lead magnesium bromide PbMgBr4 (space group P2/m) / r²SCAN+rVV10 / calculated least direct gap: 3.87 eV / calculated band gap with spin-orbit coupling: 2.81 eV
yttrium indium oxide Y5In2O2 (space group Imma) / r²SCAN / absorption of a small sphere in water (400 to 700 nm): 19 μm²/μm³ / absorption of a small sphere in water (700 to 1350 nm): 5.7 μm²/μm³
Cr3IrN (space group Pm-3m) / r²SCAN / states at the Fermi level: 0.59 per eV per atom
Fe-Ga compound Fe3Ga (space group I4/mmm) / r²SCAN / permittivity at 633 nm (ε1): -2.6 / permittivity at 633 nm (ε2): 18
lithium ytterbium iron fluoride LiYbFeF6 (space group P-1) / r²SCAN+U / calculated band gap: 0.07 eV
platinum gallium oxide Pt3GaO8 (space group R-3m) / r²SCAN+rVV10 / nearest neighbours (Pt–O): 2.00 Å / nearest neighbours (Ga–O): 2.01 Å
C14H6CaCuN2O8 (space group P21/c) / r²SCAN+rVV10 / formation energy: -0.65 eV/atom
Ta-Ir-Al compound Ta3Ir4Al (space group P4/mmm) / r²SCAN / calculated band gap with spin-orbit coupling: 0.00 eV
tantalum germanide Ta2Ge (space group I4/mcm) / r²SCAN / field gradient Vzz (Ta): 12.7 ×10²¹ V/m² / field gradient's asymmetry (Ta): 0.95 / quadrupole coupling size (Ta): 972 MHz / highest NQR line (Ta): 188 MHz / field gradient Vzz (Ge): 12.3 ×10²¹ V/m² / field gradient's asymmetry (Ge): 0.00
LiTlHgTe2 (space group C2/m) / r²SCAN+rVV10 / formation energy: -0.50 eV/atom
nickel platinum silicide Ni3PtSi2 (space group P4mm) / r²SCAN / calculated band gap with spin-orbit coupling: 0.00 eV
calcium nickel silicide CaNi2Si (space group R-3m) / r²SCAN / mean Bader basin volume (Ca): 14.4 Å³ / mean Bader basin volume (Ni): 17.1 Å³ / mean Bader basin volume (Si): 18.8 Å³
Ni-Rh-Bi compound NiRhBi2 (space group P-3m1) / r²SCAN / volume: 20.2 Å³/atom
lanthanum nickel silicide La2Ni3Si (space group P63/mmc) / r²SCAN / electrons per atom (filled shells, Si 3p): 3.0 / band centre from the Fermi level (filled shells, Si 3p): -3.16 eV
Rh4Cu5 (space group I4/mmm) / r²SCAN / mean Bader basin volume (Rh): 14.7 Å³ / mean Bader basin volume (Cu): 11.0 Å³
Sc-Mg-Nb compound Sc2MgNb (space group Cmmm) / r²SCAN / plasma frequency: 3.80 eV / rms Fermi velocity: 3.55 ×10⁵ m/s / resistivity times mean free path: 13.1 ×10⁻¹⁶ Ω m² / lowest plasma frequency: 3.24 eV / highest plasma frequency: 4.08 eV / resistivity times mean free path along best axis: 11.5 ×10⁻¹⁶ Ω m²